Calculated properties

According to r²SCAN, a (110) film of SrZrPt2 (about 10 Å thick (on the ordered crystal's own axes), with La for the outermost Sr) has a density of states within about 0.2 eV of the Fermi level of 0.512 states/eV per atom.

At the GGA-PBEsol level, a (101)-oriented tetragonal In<sub>4</sub>Pd surface [P4/nbm] (6.4 Å film) shows a density of states within about 0.2 eV of the Fermi level of 0.472 states/eV per atom.

According to WC, a (100) film of Al<sub>3</sub>Sc<sub>2</sub>Ge<sub>2</sub> (about 10 Å thick (on the ordered crystal's own axes)) has a density of states within about 0.2 eV of the Fermi level of 0.566 states/eV per atom.

At the GGA-PBEsol level, the (11-20) surface of PtSeTe [P3m1] (9.9 Å film) shows a density of states within about 0.2 eV of the Fermi level of 0.310 states/eV per atom.

According to SG4, a (111)-oriented cubic Sn<sub>2</sub>NiLa<sub>6</sub> surface [Fm-3m] (11.7 Å film) has a density of states within about 0.2 eV of the Fermi level of 1.414 states/eV per atom.

At the r2SCAN+D3(BJ) level, a sheet of monoclinic TiHfTe<sub>4</sub> [P2/m] (3 layers) shows a density of states within about 0.2 eV of the Fermi level of 0.273 states/eV per atom.

At the HSE06 level, the (100) surface of Ba3Pt7Ga2 [C2/m] (13.8 Å film) shows a density of states within about 0.2 eV of the Fermi level of 0.288 states/eV per atom.

According to GGA-PBEsol, the (100) surface of CoPt3Ni2 [C2/m] (6.5 Å film) has a density of states within about 0.2 eV of the Fermi level of 1.456 states/eV per atom, a spin polarisation near the Fermi level of -64.04 % and a largest spin moment on one atom of 2.049 μB.